Simulation summary

Compound	Symmetry	System	Functional	Remark	Result	observed
Ca$_{2}$CuO$_{3}$	-	(001)-cut slab, ≈12 Å thick, Ca → Mg substitution at the outermost Ca sites	PBEsol	-	average nearest-neighbor distance ⟨d$_{NN}$⟩ 2.017 angstrom; thickness between the outermost atoms 9.809 angstrom; distance from a substituent to the closest unsubstituted atom of the slab 2.205 angstrom	-
wurtzite GaN	P6$_{3}$mc	(10$\bar{1}$0) facet, film 8.4 angstroms in thickness	r²SCAN+rVV10	-	E$_{vac}$ − E$_{VBM}$ 5.91 eV	GaN (P63mc): ionisation energy = 7.5 eV (p-type; sum of electron affinity and band gap)
ordered Si$_{0.5}$Ge$_{2.5}$N$_{4}$	Pm	neutral N vacancy (site 4 of 8), calculated in a cell of 28 atoms	PBEsol	-	mean outward displacement of first-shell atoms from the defect site -0.105 angstrom; max. displacement of host atoms 0.135 angstrom	-
MgS$_{3}$Zn$_{2}$	R3m	substitutional Cu impurity at the Zn site (site 1 of 2), 1/8 substitution	PBEsol	doubtful	total spin magnetic moment of the cell 0.492 μB; highest spin magnetic moment among all atomic sites 0.178 μB	-
rutile HfO$_{2}$	-	-	PBE0@PBE	-	calculated bandgap energy 6.58 eV	HfO2 (monoclinic, P21/c): band gap = 5.7 eV
O$_{2}$Pt$_{3}$S$_{4}$Zn	Amm2	-	WC	doubtful: it includes the strain energy of another functional's geometry	ΔH$_{mix}$ relative to Pt$_{3}$ZnO$_{6}$ (Cmmm) and Pt$_{3}$ZnS$_{6}$ (Cmmm) 73.16 meV per atom	-
zinc-blende CdS	F$\bar{4}$3m	(110) facet, film 10.3 angstroms in thickness	PBEsol	-	surface energy 0.44 J m⁻²	-
O$_{3}$Y$_{2}$	R$\bar{3}$c	(0001) facet, film 10.0 angstroms in thickness	LDA	-	E$_{vac}$ − E$_{VBM}$ 3.92 eV	-